Cr7Mo6 in R-3m, (10-11) surface, 12.3 Å thin film | SevenNet-0 (machine-learned potential) | γ_surf: 2.7 J/m2
Ag2Ca4Sr in P21/m, (001) surface, 8.2 Å thin film | r2SCAN+SOC | γ_surf: 0.5 J/m2
Nb5Ta4Hf in P4/mmm, (101) surface, 12.9 Å thin film | vdW-DF3-opt1 (remark: doubtful: it includes the strain energy of another functional's geometry) | γ_surf: 2.5 J/m2
Ca2ScPd3 in P4/mmm, (110) surface, 9.5 Å film | hybrid DFT (HSE06) (remark: doubtful: it includes the strain energy of another functional's geometry) | γ_surf: 0.8 J/m2
SnNiSc in F-43m, (110) surface, 6.5 Å thin film | mBEEF (remark: doubtful: it includes the strain energy of another functional's geometry) | γ_surf: 1.4 J/m2
Hg3ZnTe4 in R3m, (11-20) surface, 6.8 Å film | hybrid DFT (HSE06) (remark: doubtful: it includes the strain energy of another functional's geometry) | γ_surf: 0.2 J/m2
PtBaTeO6 in P312, (11-20) surface, 7.9 Å thin film | HISS (remark: doubtful: it includes the strain energy of another functional's geometry) | γ_surf: 1.5 J/m2
Al4Zn4Ag3 in P-1, (100) surface, 14.1 Å thin film | hybrid DFT (HSE06) (remark: doubtful: it includes the strain energy of another functional's geometry) | γ_surf: 1.0 J/m2
Al2CuNi2 in R3m, (11-20) surface, 9.3 Å thin film | PET-OMat-S (machine-learned potential) | γ_surf: 1.5 J/m2
Y3Zn2Al3 in Cmcm, (110) surface, 8.1 Å film | r2SCAN+D3(BJ)-ATM | γ_surf: 1.6 J/m2
PtCaGe in P-62m, (10-10) surface, 6.1 Å thin film | hybrid DFT (HSE06) (remark: doubtful: it includes the strain energy of another functional's geometry) | γ_surf: 0.9 J/m2
HgGe2S2 in R-3m, (11-20) surface, 3.6 Å thin film | DFT (r2SCAN) | γ_surf: 0.3 J/m2
alpha-Rb2Te in Pnma, (001) surface, 10.9 Å film | HSE12s+SOC (remark: doubtful: it includes the strain energy of another functional's geometry) | γ_surf: 0.2 J/m2
PdAuIn2 in P-3m1, (10-10) surface, 7.3 Å film | DFT (r2SCAN) | γ_surf: 0.8 J/m2
Bi2Ti6P in P-62m, (10-10) surface, 18.8 Å thin film | AM05 (remark: doubtful: it includes the strain energy of another functional's geometry) | γ_surf: 1.3 J/m2
SrMg2InGe in I4mm, (100) surface, 9.1 Å film | HSEsol (remark: doubtful: it includes the strain energy of another functional's geometry) | γ_surf: 0.9 J/m2
Pt2ScY in Fm-3m, (110) surface, 7.1 Å thin film | hybrid DFT (HSE06) (remark: doubtful: it includes the strain energy of another functional's geometry) | γ_surf: 1.1 J/m2
Ga2PdMn in P4/mmm, (110) surface, 7.9 Å thin film | DFT (r2SCAN) (remark: doubtful: it includes the strain energy of another functional's geometry) | γ_surf: 1.1 J/m2
Ti5InBi2 in I4/mcm, (100) surface, 10.6 Å film | DFT (r2SCAN) | γ_surf: 1.4 J/m2
AlScGe in Cmcm, (100) surface, 5.9 Å thin film | mBEEF (remark: doubtful: it includes the strain energy of another functional's geometry) | γ_surf: 1.3 J/m2
Co3W in Pmmn, (100) surface, 4.0 Å thin film | DFT (PBEsol) | γ_surf: 3.0 J/m2
GaPd2Sc2 in Immm, (100) surface, 6.4 Å thin film | DFT (PBEsol) | γ_surf: 1.6 J/m2
Cs4BeP2 in R-3m, (10-10) surface, 5.2 Å film | hybrid DFT (HSE06) | γ_surf: 0.2 J/m2
Ga3N2P in C2, (100) surface, 5.1 Å thin film | DFT (r2SCAN) | γ_surf: 1.1 J/m2